Simulation summary

| Crystal | Symmetry | Case | Method | Remark | Result |
|---|---|---|---|---|---|
| alpha-trisilicon tetranitride | - | barium dopant on a silicon site, at the 6c position, 4 × N at ⟨d⟩ = 1.74 Å | r2SCAN | this charge state isn't settled | r_min(Ba–N), charge state q = +1 2.52 Å; displacement of Ba from the lattice site in charge state +1 2.34 Å |
| h-boron nitride | P63/mmc | barium dopant on a boron site | r2SCAN+rVV10 | - | r_min(Ba–N), charge state q = 0 2.56 Å; displacement of Ba from the lattice site in charge state 0 1.44 Å; r_min(Ba–N), charge state q = -1 2.39 Å; displacement of Ba from the lattice site in charge state -1 1.17 Å |
| aluminium nitride | - | barium dopant on an aluminum site | r2SCAN | - | r_min(Ba–N), charge state q = +2 2.33 Å; displacement of Ba from the lattice site in charge state +2 0.03 Å; r_min(Ba–N), charge state q = 0 2.34 Å; displacement of Ba from the lattice site in charge state 0 0.18 Å; r_min(Ba–N), charge state q = -1 2.40 Å; displacement of Ba from the lattice site in charge state -1 0.14 Å |
| ordered Sc0.125Al0.875N | Cm | barium dopant on a scandium site, ordered alloy | HSE06 | this charge state isn't settled | r_min(Ba–N), charge state q = +3 2.33 Å; displacement of Ba from the lattice site in charge state +3 0.05 Å |